When Gd<sub>2</sub>Cu<sub>2</sub>S<sub>5</sub> [#84] is calculated with PBEsol, the ΔE<sub>f</sub> is -1.2 eV per atom.
When PdB [#141] (lattice parameters set to CoB values) is calculated with PBEsol, the density of states within about 0.2 eV of the Fermi energy is 0.384 states/eV per atom, the Hill shear modulus is 194.3 GPa, the aggregate Young's modulus Y (VRH) is 540.1 GPa, the elastic stiffness coefficient c<sub>11</sub> is 937.0 GPa, the elastic stiffness coefficient c<sub>12</sub> is 727.4 GPa and the elastic stiffness coefficient c<sub>13</sub> is 717.3 GPa.
We ran EAM (force field) on Ta<sub>6</sub>W<sub>5</sub>Co [#71] and found that its average volume per atom is 17 Å³/atom.
When In<sub>2</sub>Al<sub>2</sub>BP<sub>5</sub> [#8] is calculated with PET-MAD-S 1.6 (machine-learned potential), the average volume per atom is 20 Å³/atom.
When MoSiC<sub>2</sub> [#115] (pressure: 7.5 GPa) is calculated with PBEsol (remark: without LO-TO splitting), the top zone-centre optical mode is 746 cm^-1.
When Ni<sub>2</sub>Co<sub>4</sub>Al<sub>3</sub> [#164] (lattice parameters set to Ti<sub>2</sub>Co<sub>4</sub>Al<sub>3</sub> values) is calculated with r2SCAN, the nearest-neighbor distance averaged over all atoms is 2.458 Å and the average distance from the Ni site to its 14 nearest neighbors is 2.718 Å.
When Ti2V3Fe [R-3m] is calculated with r2SCAN, the elastic stiffness coefficient c<sub>33</sub> is 270.2 GPa, the elastic stiffness coefficient c<sub>44</sub> is 74.71 GPa, the ν (Hill average) is 0.342, the v<sub>L</sub> (polycrystal) is 6.669 km s⁻¹, the polycrystalline shear wave velocity is 3.271 km s⁻¹ and the Debye temperature from elastic constants is 453.6 K.
When BSb [P42/mnm] (+3.6% shear strain between [110] and [001]) is calculated with TASK (remark: doubtful), the electron effective mass m* is 0.36 m_e.